DFT results

MGGAC run on CsAlTe2 in I4/mcm, (100)-oriented surface, thickness t = 13.4 Å finished: CBM depth below vacuum = 2.6 eV
r²SCAN run on Fr4RbBr5 in Immm, (010)-oriented surface, thickness t = 7.3 Å finished: CBM depth below vacuum = 1.1 eV
GGA-PBEsol run on Na2TlPO4 in I-42m, (100) surface, 8.4 Å film finished: CBM depth below vacuum = 3.5 eV
HSE run on InAl2B2As5 in Cm, (010)-oriented surface, thickness t = 7.5 Å finished: CBM depth below vacuum = 4.1 eV
HSE run on Co2V2O7 in C2/m, (010)-oriented surface, thickness t = 8.5 Å finished: CBM depth below vacuum = 3.8 eV
HISS run on gamma-MnO2 in C2/m, (001)-oriented surface, thickness t = 10.5 Å (remark: not the ground state) finished: CBM depth below vacuum = 6.9 eV [measured: MnO2 (β, P42/mnm): electron affinity 5.29 eV (pyrolytic, n-type, high vacuum after heat treatment)]
r²SCAN run on Cs2CeI6 in Fm-3m, (111)-oriented surface, thickness t = 20.3 Å finished: CBM depth below vacuum = 5.0 eV
r²SCAN+D4 run on In4S2Se3Te in Pm, sheet, 1 layer (remark: doubtful) finished: CBM depth below vacuum = 5.6 eV
LDA run on K2PdS2 in Immm, (100)-oriented surface, thickness t = 10.8 Å finished: CBM depth below vacuum = 3.0 eV
LDA run on Hf2SnS6 in P-31m, two-dimensional crystal, thickness 1 layer finished: CBM depth below vacuum = 6.1 eV
r²SCAN run on BaCuSb in P6_3/mmc, (11-20)-oriented surface, thickness t = 9.1 Å finished: CBM depth below vacuum = 2.5 eV
MS-PBEl run on TiSiC2 in P-4m2, (100)-oriented surface, thickness t = 11.1 Å finished: CBM depth below vacuum = 3.7 eV